{"formula": "FeAl6", "sg": "Cmcm", "case": "(111) surface, no spin", "xc": "DFT (r2SCAN)", "work function φ [eV]": 4.3}
{"formula": "LiTiO2", "sg": "I41/amd", "case": "(001) surface", "xc": "DFT (r2SCAN)", "work function φ [eV]": 2.3}
{"formula": "(131) monoclinic Nb2TiC2 surface", "sg": "C2/c, No. 15", "xc": "DFT (r2SCAN)", "work function φ [eV]": 3.9}
{"formula": "Cu2Sb-type MnAlGe", "sg": "P4/nmm", "case": "(001) surface", "xc": "DFT (r2SCAN)", "work function φ [eV]": 4.7}